According to LDA, TiMg (Pm-3m) has a volume per atom of 17.7 A^3/atom.